[DFT-PBEsol] Co5Pd (P-3m1) (remark: doubtful: the average over energy may be far from the value at the Fermi level itself, and can even change the other way): density of states within about 0.2 eV of the Fermi level = 1.092 states/eV per atom, spin polarisation near the Fermi level = -70.56 %